{"compound": "Ga33O47", "space_group": "Pm", "method": "DFT (r2SCAN)", "compression modulus [GPa]": 156}
{"compound": "Al2Ga2NbZr", "space_group": "C2/m, no. 12", "method": "DFT (r2SCAN)", "compression modulus [GPa]": 122}
{"compound": "TlSr2InV2O10", "space_group": "P-1", "method": "DFT (r2SCAN)", "compression modulus [GPa]": 84}
{"compound": "In2O5Si", "space_group": "Pnnm, no. 58", "method": "r2SCAN+rVV10", "compression modulus [GPa]": 116}